Computed values

[r²SCAN with HSE06 band edges] tetragonal Al1 In1 N2 (space group I-42d): p-type limit of E_F − E_V = 0.25 eV, n-type Fermi-level limit below the conduction band edge = -1.59 eV
[r²SCAN with HSE06 band edges] monoclinic B5 Na1 O9 Pb1 (space group P2_1/c): p-type limit of E_F − E_V = 1.61 eV, n-type Fermi-level limit below the conduction band edge = 1.80 eV
[r²SCAN+rVV10 with HSE06 band edges] monoclinic Bi1 In1 S3 (space group P2_1/m): p-type limit of E_F − E_V = 0.67 eV, n-type Fermi-level limit below the conduction band edge = 0.23 eV
[r²SCAN with HSE06 band edges] MgZn7O8 (space group Cm): p-type limit of E_F − E_V = 0.16 eV, n-type Fermi-level limit below the conduction band edge = -1.70 eV
[r²SCAN+rVV10 with HSE06 band edges] C17H17ClN2O3 (space group P-1): p-type limit of E_F − E_V = 0.93 eV
[r²SCAN with HSE06 band edges] TiFeRhAl (space group F-43m): p-type limit of E_F − E_V = 0.25 eV, n-type Fermi-level limit below the conduction band edge = 0.86 eV
[r²SCAN with HSE06 band edges] SrCaZnP2 (space group Cmc21): p-type limit of E_F − E_V = -0.29 eV, n-type Fermi-level limit below the conduction band edge = -0.31 eV
[r²SCAN with HSE06 band edges] monoclinic Li2Ti6O13 (lithium hexatitanate) (space group C2/m) (remark: only lower bounds): p-type limit of E_F − E_V = 2.03 eV, n-type Fermi-level limit below the conduction band edge = 0.33 eV
[r²SCAN+rVV10 with HSE06 band edges] Ge4Se9 (space group Pca21) (remark: only lower bounds): p-type limit of E_F − E_V = 0.09 eV, n-type Fermi-level limit below the conduction band edge = 0.16 eV
[r²SCAN with HSE06 band edges] double perovskite strontium magnesium molybdate (space group I4/m) (remark: only lower bounds): p-type limit of E_F − E_V = 1.76 eV, n-type Fermi-level limit below the conduction band edge = -0.82 eV
[r²SCAN with HSE06 band edges] pyrochlore yttrium pyrogermanate: p-type limit of E_F − E_V = 1.29 eV, n-type Fermi-level limit below the conduction band edge = 0.81 eV
[r²SCAN+rVV10 with HSE06 band edges] CaTe2 (space group Pa-3): p-type limit of E_F − E_V = 0.60 eV